DFT results

[r²SCAN+U and HSE06] tetragonal MoTaO4 (#109) (remark: signs depend on the cell's orientation): piezoelectric stress constant (e15) = 0.69 C/m2, piezoelectric stress constant (e31) = 0.09 C/m2, piezoelectric stress constant (e33) = -2.25 C/m2
[r²SCAN+rVV10] TaS4 (C2/c), at 600 K: phonon frequency below which 50% of the heat is carried = 37 1/cm, phonon frequency below which 90% of the heat is carried = 103 1/cm
[r²SCAN and r²SCAN+rVV10] In(TeO3)F (P21/c): highest polar LO phonon frequency = 734 1/cm
[HSE06 + SOC] monoclinic SnZnCu2Te2Se2 (#5), free carriers (electrons): highest power factor normalised by the relaxation time at room temperature = 4.4 ×10¹⁰ W/(m K² s), highest power factor normalised by the relaxation time at 600 K = 13 ×10¹⁰ W/(m K² s), highest power factor normalised by the relaxation time at 900 K = 23 ×10¹⁰ W/(m K² s)
[r²SCAN+rVV10] Mg5Te4S (P3m1), at 300 K: single-grain lattice thermal conductivity κl (a axis, 100 nm grain) = 4.3 W/(m K), phonon thermal conductivity in the b direction inside one 100 nm grain = 4.3 W/(m K), lattice thermal conductivity along the c axis within a single 100 nm grain = 1.4 W/(m K)
[r2SCAN meta-GGA] rhombohedral InF3 (#167), 300 K: lattice contribution to the thermal conductivity parallel to a = 4.1 W/(m K), phonon thermal conductivity along b = 4.1 W/(m K), κL along c = 6.6 W/(m K)
[r2SCAN meta-GGA] ZnTeO4 (Pnc2) (remark: signs depend on the cell's orientation): second-order nonlinear coefficient d32 = 6.28 pm/V, second-order nonlinear coefficient d31 = 6.13 pm/V, second-order nonlinear coefficient d33 = -0.28 pm/V
[r²SCAN+rVV10] wurtzite CdTe (P63mc): excess energy of the non-polar reference phase over the polar crystal = 139 meV atom⁻¹